First-principles data

r2SCAN meta-GGA run on monoclinic Pd2Rh5Fe4 in C2/m, #12 finished: d_NN(Fe–Rh) = 2.51 angstrom, d_NN(Fe–Pd) = 2.54 angstrom
r²SCAN+U run on trigonal FeBi2O6 in P321, #150 finished: slope of ln(magnetic moment) vs. ln(volume) = -0.04, modulus of hydrostatic compression = 144 GPa
HSE06 hybrid DFT run on RuSeS in Fdd2 finished: computed smallest valence-to-conduction band separation at the same k-point = 1.93 eV, computed E_g (with SOC) = 1.42 eV
r2SCAN meta-GGA run on tetragonal Ti5Sr4BaO15 in P4/mmm, #123 finished: in-plane (ab) electron effective mass = 0.68 m_e, m_e* along c = 0.80 m_e
r²SCAN+rVV10 run on tetragonal CdCaRb2As2 in P-4m2, #115 finished: volume = 30.9 Å³/atom
r²SCAN+rVV10 run on tetragonal CdHgS2 in I-42d, #122 finished: computed smallest valence-to-conduction band separation at the same k-point = 0.62 eV, computed E_g (with SOC) = 0.59 eV
r2SCAN meta-GGA run on Na2Ag2USe4 in C2/m finished: enthalpy of formation = -1.07 eV per atom
r2SCAN meta-GGA run on tetragonal Au4Pd4Ta in I4/mmm, #139 finished: ε_2^inter(3 eV) = 19, ε_2^inter(5 eV) = 6.0
r2SCAN meta-GGA run on rhombohedral Cr3Mn2NaS8 in R3m, #160 finished: size of the Cr NMR quadrupolar coupling C_Q = 5.36 MHz, Cr NQR frequency ν_NQR (highest line) = 2.75 MHz
r2SCAN meta-GGA run on Bi2InO5 in Pnma finished: electronic DOS at the Fermi energy = 0.18 per eV per atom
r2SCAN meta-GGA run on HfAu6Zn6 in P6/mmm finished: shortest Zn–Zn bond length = 2.59 angstrom, d_NN(Au–Zn) = 2.69 angstrom, d_NN(Hf–Au) = 2.98 angstrom
r²SCAN+U run on orthorhombic perovskite USrO3 finished: m_e* along c = 1.8 m_e, b-axis electron effective mass = 2.3 m_e, electron effective mass along a = 2.9 m_e
r2SCAN meta-GGA run on tetragonal Ni9Ti2Sb in P4/mmm, #123 finished: PDOS(E_F) of titanium 3d orbitals per eV per atom of Ti = 0.29, PDOS(E_F) of nickel 3d orbitals per eV per atom of Ni = 0.33, PDOS(E_F) of antimony 5s orbitals per eV per atom of Sb = 0.011, PDOS(E_F) of antimony 5p orbitals per eV per atom of Sb = 0.62
r2SCAN meta-GGA run on hexagonal InZnMg6 in P-6m2, #187 finished: electric field gradient V_zz at Zn = -0.57 ×10²¹ V/m², η_Q(Zn) = 0.00, size of the Zn NMR quadrupolar coupling C_Q = 1.69 MHz, Zn NQR frequency ν_NQR (highest line) = 0.508 MHz, electric field gradient V_zz at In = -0.95 ×10²¹ V/m², η_Q(In) = 0.00
r²SCAN+U run on triclinic MoSn2TlF8 in P-1, #2 finished: electron effective mass m_n* (density of states) = 0.51 m_e, electron effective density of states (Nc) at 300 K = 9.2e+18 cm^-3, energy separation to the next conduction band of the same spin = 0.70 eV, ΔE from CBM to opposite-spin CBM = 0.11 eV, hole effective mass = 1.8 m_e, m*_DOS,h = 1.2 m_e
r²SCAN+U run on monoclinic WZrCa2O6 in P2_1/c, #14 finished: d_NN(W–O) = 2.02 angstrom, d_NN(Zr–O) = 2.06 angstrom, d_NN(Ca–O) = 2.35 angstrom
r2SCAN meta-GGA run on orthorhombic ZnAg in Cmmm, #65 finished: volume-normalised absorption cross-section of a small spherical particle in water over 400–700 nm = 19 μm²/μm³, volume-normalised absorption cross-section of a small spherical particle in water over 700–1350 nm = 1.5 μm²/μm³
r²SCAN+rVV10 run on monoclinic AgS4 in C2/m, #12 finished: λ at the reflectance dip = 720 nm, reflectivity at the dip = 19 %
r2SCAN meta-GGA run on orthorhombic Zn4TaTi in Pmmm, #47 finished: electronic DOS at the Fermi energy = 0.48 per eV per atom
HSE06 hybrid DFT run on Sc4HfN4 in I4/m finished: computed band gap E_g = 0.00 eV
r²SCAN+rVV10 run on triclinic Np2Cl8F in P-1, #2 finished: absolute difference between majority- and minority-spin VBM energies = 0.90 eV, absolute difference between majority- and minority-spin CBM energies = 1.61 eV
r2SCAN meta-GGA run on V5GeB2 in I4/mcm finished: Re ε_r at 633 nm wavelength = 0.79, imaginary part of the relative permittivity at 633 nm = 22
HSE06 hybrid DFT run on triclinic UGd3O7 in P-1, #2 finished: computed smallest valence-to-conduction band separation at the same k-point = 3.49 eV
r2SCAN meta-GGA run on monoclinic CuMgY in C2/m, #12 finished: shortest Cu–Cu bond length = 2.51 angstrom, d_NN(Mg–Cu) = 2.73 angstrom, d_NN(Y–Cu) = 2.93 angstrom